orthorhombic Sn2Rh8Ti (Immm)
functional: r2SCAN
formation enthalpy: -0.37 eV atom⁻¹